SnSSe, freestanding sheet, under an in-plane biaxial strain of -1.6%
functional: DFT-PBEsol
remark: without LO-TO splitting
highest phonon wavenumber at q = 0 (without LO–TO splitting): 337 cm⁻¹

SnCdSi₂O₆ in C2/c, No. 15
functional: SevenNet-0 (machine-learned potential)
formation enthalpy: -2.15 eV per atom

MnCo₆Pt in P4/mmm, No. 123, ε_[110] = +2%, uniaxial
functional: DFT-PBEsol
remark: doubtful
net magnetization: 0.67 μB/atom

MgO in Fm-3m, -1.5% uniaxial strain along [110]
functional: hybrid DFT (HSE06)
calculated electronic band gap: 6.25 eV
measured: unstrained MgO (rock-salt, Fm-3m): band gap 7.8 eV (approximate)

GeTiO₄ in P2₁, No. 4
functional: SevenNet-0 (machine-learned potential)
formation enthalpy: -2.36 eV per atom

SrTiN₂ in P4/nmm, No. 129, under 15 GPa
functional: DFT-PBEsol
remark: doubtful
static dielectric constant: 27.6

wurtzite GeC, under 1.5 GPa
functional: PET-OMAD-S (machine-learned potential)
V/N: 11.8 Å³/atom

MoP in P-6m2, -1.2% biaxial strain in the (0001) plane
functional: DFT-PBEsol
strain along the (0001) plane normal: 0.779 %

LaB6 in Pm-3m
functional: PET-OMat-S (machine-learned potential)
lowest zone-center optical phonon frequency (negative if imaginary): 171.7 cm⁻¹

ordered CdSe₀.₅Te₀.₅ in P3m1, No. 156
functional: SevenNet-0 (machine-learned potential)
V/N: 33.1 Å³/atom

ordered AlP₀.₅As₀.₅ in P3m1, No. 156, -1% equibiaxial strain in (0001)
functional: DFT (LDA)
lattice constant a: 3.872 Å
unit cell dimension c: 19.26 Å
calculated density: 3.185 g/cm³
mean nearest-neighbour distance: 2.370 Å
shortest Al nearest-neighbour distance: 2.352 Å
distance from aluminum to the furthest atom in its first coordination sphere: 2.431 Å

cubic perovskite AgTaO₃, (001) biaxial strain, ε_∥ = -3%, ε_⊥ = 0
functional: DFT (r2SCAN)
energy difference ΔE with respect to the unstrained lattice: 46.20 meV/atom
mean in-plane stress σ_∥ (positive = tensile): -20.78 GPa

ordered Mg₀.₅Zn₀.₅Se in R3m, No. 160, under 1.5 GPa
functional: DFT-PBEsol
ΔV/V_0: -2.531 %

HfMoTiO₆ in P3m1, No. 156
functional: mBJ
net magnetization: 0.22 μB/atom

InGa2N3 in Cm
functional: DFT-PBE
harmonic average of the effective mass of holes over crystal directions: 0.236 mₑ

V₂SbTe in P6̄m2, No. 187
functional: PET-OMat-S (machine-learned potential)
remark: not the ground state
V/N: 21.2 Å³/atom

LuScSi₂O₇ in C2, No. 5, under 8 GPa
functional: hybrid DFT (HSE06)
calculated direct gap E_g,dir: 6.848 eV

BaC₂ in C2/c, No. 15
functional: GW (G0W0 from PBE)
calculated electronic band gap: 3.95 eV

CaSrTi₂O₆ in Amm2, No. 38, -1% equibiaxial strain in (001)
functional: DFT (LDA)
harmonic average of the effective mass of holes over crystal directions: 1.166 mₑ
energy difference ΔE with respect to the unstrained lattice: 2.794 meV/atom
mean in-plane stress σ_∥ (positive = tensile): -4.030 GPa

Ba₂TiSnO₆ in Fm3̄m, No. 225, -2.4% equibiaxial strain in (001)
functional: DFT-PBEsol
calculated electronic band gap: 3.13 eV

BN, freestanding sheet
functional: DFT (r2SCAN)
formation enthalpy: -1.36 eV per atom

Co₃Pt₂Ni₃ in P4̄m2, No. 115, +2% equibiaxial strain in (001)
functional: CHGNet 0.3.0 (machine-learned potential)
V/N: 12.2 Å³/atom

La₃GdPt₄Bi₄ in P4̄3m, No. 215, ε_[001] = -0.75%, uniaxial
functional: MACE-MPA-0 (machine-learned potential)
V/N: 27.3 Å³/atom

In₄Ga₃P₆As in R3m, No. 160
functional: DFT-PBEsol
remark: doubtful: the gap is so narrow that the bands may be inverted
electron band mass: 0.05 mₑ